DFT results

DFT-r2SCAN gives the Ca-Rh compound Ca4Rh (#141) a CIE L* of 76, an a* value of 5, a CIELAB b* of 4 and a chroma in the CIE L*a*b* colour space of 7.
DFT-r2SCAN gives the V-Fe-Ga compound V3Fe4Ga (#166) a CIE L* of 75, an a* value of 3, a CIELAB b* of -4 and a chroma in the CIE L*a*b* colour space of 5.